Computed values

With r²SCAN ΔSCF on r²SCAN+rVV10 geometries, we obtain for a surface Ni atom (bonded to 4 Si, and to C and Ni of the adsorbate; 0.3 Å above the adsorbate-free surface's top heavy atom) beside reacted Ni(CO)4 (split into C3NiO3 (on Ni and Si) and CO (on Ni)) on clean NiSi(010) surface (indexed in Pnma with b as the shortest axis) (coverage 0.89 × 10¹⁴ cm⁻²) (remark: its lab check passed, but had no case like this; the thin slab distorts; the surface is metastable, as it has a lower form; other products may be lower) a nickel 2p3/2 core-electron binding energy shift (ΔCEBE) from the same level in the substrate of -0.21 eV, an initial-state term of ΔE_B(Ni 2p3/2) relative to the substrate line of -0.27 eV and a final-state component of the Ni 2p3/2 CLS (referenced to the substrate line) of 0.06 eV.